First-principles data

DFT-r2SCAN run on ordered Ta1.5Nb2.5W3 (Amm2) finished: density of states within about 0.4 eV of the Fermi energy = 0.804 states/eV per atom, enthalpy of mixing ΔH_mix from the I4/mmm end members Ta4W3 and Nb4W3 = 0.937 meV atom⁻¹
DFT-PBEsol run on triiron silicide (P63/mmc), silicon-site indium, 25% In-doped finished: density of states within about 0.4 eV of the Fermi energy = 0.910 states/eV per atom, spin polarization ratio near the Fermi energy = -18.75 %, total magnetization of the cell = 24.14 μ_B, largest local magnetic moment (spin contribution) = 2.083 μ_B
DFT-r2SCAN run on Y2Rh2In intermetallic (C2/m), yttrium-site scandium, on 1 of 12 sublattice sites finished: density of states within about 0.4 eV of the Fermi energy = 0.603 states/eV per atom
DFT-r2SCAN run on ZrTiTe4 (P2/m) finished: density of states within about 0.4 eV of the Fermi energy = 0.390 states/eV per atom
DFT-PBEsol run on In6AsSb5 (Amm2), neutral antimony-on-indium antisite (site 2 of 4), periodic cell with 24 atoms (remark: doubtful) finished: density of states within about 0.4 eV of the Fermi energy = 0.370 states/eV per atom
DFT-PBEsol run on Ca5GaGe2 (calcium gallium germanide) (I4/mcm) (remark: doubtful: the average over energy may be far from the value at the Fermi level itself, and can even change the other way) finished: density of states within about 0.4 eV of the Fermi energy = 0.648 states/eV per atom
AM05 run on Ge6SiC (P1), neutral missing germanium atom (site 1 of 6), periodic cell with 32 atoms finished: density of states within about 0.4 eV of the Fermi energy = 0.210 states/eV per atom
DFT-r2SCAN run on RuNi3Al4 intermetallic (Cmmm) finished: density of states within about 0.4 eV of the Fermi energy = 0.448 states/eV per atom
HSEsol run on Ni6BSi2 (P31m), silicon-site germanium, on 1 of 6 sublattice sites finished: density of states within about 0.4 eV of the Fermi energy = 0.281 states/eV per atom
r2SCAN+rVV10 run on ScVPd14 (P4/mmm), neutral Pd vacancy (site 4 of 5), 32-atom cell finished: density of states within about 0.4 eV of the Fermi energy = 1.044 states/eV per atom, spin polarization ratio near the Fermi energy = 17.05 %, total magnetization of the cell = 2.53 μ_B, largest local magnetic moment (spin contribution) = 1.676 μ_B
vdW-DF2 run on MnFe5Pd3Ni3 intermetallic (Cm) finished: density of states within about 0.4 eV of the Fermi energy = 0.916 states/eV per atom, spin polarization ratio near the Fermi energy = -20.12 %, largest local magnetic moment (spin contribution) = 3.297 μ_B
DFT-r2SCAN run on VPd12 intermetallic (Im-3) finished: density of states within about 0.4 eV of the Fermi energy = 1.202 states/eV per atom
DFT-HSE06 run on Ca3Pd2Au7 intermetallic (C2/m) finished: density of states within about 0.4 eV of the Fermi energy = 0.305 states/eV per atom
N12 run on Ca5Pd2Ge (calcium palladium germanide) (Fmmm) finished: density of states within about 0.4 eV of the Fermi energy = 0.546 states/eV per atom
DFT-r2SCAN run on Ni9Sn2Sb (nickel tin antimonide) (I4/mmm), neutral missing nickel atom (site 2 of 4), periodic cell with 48 atoms finished: density of states within about 0.4 eV of the Fermi energy = 0.854 states/eV per atom
DFT-r2SCAN run on Zr2Fe3Ge (P63/mmc), neutral Zr vacancy, 36-atom cell finished: density of states within about 0.4 eV of the Fermi energy = 0.560 states/eV per atom, spin polarization ratio near the Fermi energy = -16.27 %, total magnetization of the cell = 29.69 μ_B, largest local magnetic moment (spin contribution) = 2.413 μ_B
DFT-r2SCAN run on Sr3FeSn2O9 (P-3m1) finished: density of states within about 0.4 eV of the Fermi energy = 0.092 states/eV per atom, spin polarization ratio near the Fermi energy = 99.17 %, largest local magnetic moment (spin contribution) = 3.416 μ_B
AM05 run on ordered Sn0.4Ge0.6 (C2/m), germanium-site antimony (site 2 of 3), on 1 of 18 sublattice sites finished: density of states within about 0.4 eV of the Fermi energy = 0.193 states/eV per atom
SCAN run on Mn6N (manganese nitride) (C2/m), neutral interstitial carbon atom, periodic cell with 28 atoms finished: density of states within about 0.4 eV of the Fermi energy = 1.101 states/eV per atom
r2SCAN+rVV10 run on TaRh2Ni intermetallic (P4/mmm), neutral rhodium-on-tantalum antisite, periodic cell with 32 atoms finished: density of states within about 0.4 eV of the Fermi energy = 0.604 states/eV per atom, spin polarization ratio near the Fermi energy = -35.98 %, total magnetization of the cell = 8.982 μ_B, largest local magnetic moment (spin contribution) = 1.298 μ_B
r2SCAN+D4 run on In3Al3N4As2 (Cm), neutral missing nitrogen atom (next to 3 Al), periodic cell with 36 atoms finished: density of states within about 0.4 eV of the Fermi energy = 0.174 states/eV per atom
LAK run on Sb4Se3 (C2/m), selenium-site phosphorus (site 3 of 3), on 1 of 18 sublattice sites finished: density of states within about 0.4 eV of the Fermi energy = 0.116 states/eV per atom
DFT-HSE06 run on SnGe6 (tin germanide) (R-3m), neutral missing germanium atom (site 1 of 6), periodic cell with 42 atoms finished: density of states within about 0.4 eV of the Fermi energy = 0.130 states/eV per atom
DFT-HSE06 run on In3SbSe2 (I4/mmm), neutral indium-on-selenium antisite, periodic cell with 30 atoms finished: density of states within about 0.4 eV of the Fermi energy = 0.239 states/eV per atom
DFT-r2SCAN run on Y3ScPt12 (P4/mmm), Ca substituting for Y (site 2 of 2), 1 in 6 finished: density of states within about 0.4 eV of the Fermi energy = 0.652 states/eV per atom
OFR2 run on Hf4ZnSnN2 (hafnium zinc tin nitride) (P-6m2) finished: density of states within about 0.4 eV of the Fermi energy = 0.351 states/eV per atom
DFT-r2SCAN run on Ti3S5Te (P3m1) finished: density of states within about 0.4 eV of the Fermi energy = 0.350 states/eV per atom
DFT-HSE06 run on Cr5B2Ge (I4/mcm), neutral B vacancy, 32-atom cell finished: density of states within about 0.4 eV of the Fermi energy = 0.598 states/eV per atom
DFT-HSE06 run on TiNbCoSi2 (titanium niobium cobalt silicide) (C2/m) finished: density of states within about 0.4 eV of the Fermi energy = 0.393 states/eV per atom
DFT-HSE06 run on Zr6FeSi2 (zirconium iron silicide) (P31m), neutral iron-on-silicon antisite, periodic cell with 27 atoms finished: density of states within about 0.4 eV of the Fermi energy = 0.767 states/eV per atom
TPSS run on CuCdZn2O4 (copper cadmium zinc oxide) (P3m1), oxygen-site fluorine (next to 3 Cd and 1 Cu), 25% F-doped finished: density of states within about 0.4 eV of the Fermi energy = 0.245 states/eV per atom, total magnetization of the cell = 0.000 μ_B, largest local magnetic moment (spin contribution) = 0.000 μ_B
TPSS run on BaMg2Au3 intermetallic (P4/mmm) finished: density of states within about 0.4 eV of the Fermi energy = 0.433 states/eV per atom